Within PET-MAD (a learned potential), oxygen on -4.8%-strained Al_ML/Mg(0001) is found to have a O adsorption energy at 1/4 ML of -5.33 eV, a O adsorption energy from 1/4 to 1/2 ML of -5.77 eV, a O adsorption energy from 1/2 to 1 ML of -6.38 eV and a upright O vibration at 1/4 ML of 285 cm⁻¹.
Within HSE06 with spin–orbit coupling, the sulfur atom replacing silicon at film site 1, with 2 titanium and 4 silicon neighbours, in wide sample 4 of an amorphous Ti0.50Si0.50 contact to silicon is found to have a segregation energy from the bulk of -3.43 eV and a shift of the electron barrier of 0.0854 eV.
Within LDA (SIESTA, on a learned potential's structure, single-ζ), a Σ9(221) grain boundary in Cu with S in hole 1 and its roomy atom taken out is found to have a specific resistance of 0.8856 fΩ m².
carbon diffusion via Si⁰–Si²⁺–O at the +0.6% strained Si(001)/SiO2 interface (model A, entry 3, d(Si–Si) = 2.40 Å, ∠Si–O–Si = 126°) was studied in PET-MAD (a learned potential), where its energy change in the hop equals 2.69 eV and its migration barrier equals 2.77 eV.
Within a tunnelling model on r2SCAN (VASP, relaxed), Al for Si in plane 2 (site 3, with 1 Ti and 4 Si as neighbours) at a contact of amorphous Ti0.62Si0.38 on Si, sample 1 is found to have a log10 of the contact resistivity in Ω cm² of -9.12.
Ge hopping along O-Ge(for Si⁴⁺)-O at a Si(001)/SiO2 interface, model A (around 1: Si-O-Si 118° and 132°) was studied in PET-MAD (a learned potential), where its formation energy relative to the atom in crystalline Si equals 3.08 eV and its energy change in the hop equals -0.531 eV.
the C dopant occupying Si site 2 in layer 4 of an amorphous Ti0.62(Si,Ge)0.38 contact to Si0.5Ge0.5 (2 Ge and 2 Si nearest neighbors, sample 1) was studied in HSE06 with spin–orbit coupling (our DFT code), where its segregation energy from the bulk equals -0.177 eV and its shift of the electron barrier equals 0.0531 eV.
silicon contacted by amorphous Zr0.50Si0.50 (sample 3) with B in place of Si at site 1 of plane 4 (4 neighboring Si atoms) was studied in r2SCAN (VASP, relaxed), where its segregation energy from the bulk equals -0.543 eV, its shift of the electron barrier equals 0.830 eV and its volume added by the dopant equals -12.0 Å³.
Within HSE06 with spin–orbit coupling, P for Si in plane 4 (site 1, with 4 Si as neighbours) at a contact of amorphous Co0.50Si0.50 on Si, sample 2 is found to have a segregation energy from the bulk of -1.01 eV and a shift of the electron barrier of -1.01 eV.
a Σ3(111) grain boundary in Rh with B at interstitial site 1 was studied in PET-MAD (a learned potential), where its segregation energy per defect equals -0.132 eV and its excess volume equals 0.903 Å.
silicon contacted by amorphous Ti0.33Si0.67 (sample 4) with In in place of Si at site 1 of plane 3 (4 neighboring Si atoms) was studied in r2SCAN (VASP, relaxed), where its segregation energy from the bulk equals -0.0634 eV, its shift of the electron barrier equals 0.459 eV and its volume added by the dopant equals 6.37 Å³.
silicon contacted by amorphous Ti0.50Si0.50 (sample 15) with As in place of Si at site 1 of plane 2 (4 neighboring Si atoms) was studied in PET-MAD (a learned potential, unrelaxed), where its segregation energy from the bulk equals 0.14 eV.
Within PET-MAD (a learned potential), P hopping along Si³⁺-Si³⁺-O at a Si(001)/SiO2 interface, model B (entry 50: Si-Si 2.26 Å, Si-O-Si 151°) is found to have a formation energy relative to the atom in crystalline Si of 4.18 eV and an energy change in the hop of -0.0137 eV.
the Ga dopant occupying Si site 2 in layer 2 of an amorphous Ti0.50(Si,Ge)0.50 contact to Si0.5Ge0.5 (2 Ge and 2 Si nearest neighbors, sample 3) was studied in r2SCAN (VASP, relaxed), where its segregation energy from the bulk equals -0.427 eV, its shift of the electron barrier equals 0.186 eV and its volume added by the dopant equals -4.84 Å³.
Within r2SCAN (VASP, relaxed), substitutional B on Si site 4 (2 Ni and 2 Si neighbors) in layer 1 of the a-Ni0.50Si0.50/Si interface (sample 4) is found to have a segregation energy from the bulk of 0.497 eV, a shift of the electron barrier of 0.128 eV and a volume added by the dopant of -10.5 Å³.
Se for Si in the film (site 4, with 4 Ti and 2 Ge as neighbours) at a contact of amorphous Ti0.50(Si,Ge)0.50 on Si0.5Ge0.5, sample 14 was studied in HSE06 with spin–orbit coupling, where its segregation energy from the bulk equals -2.23 eV and its shift of the electron barrier equals 0.112 eV.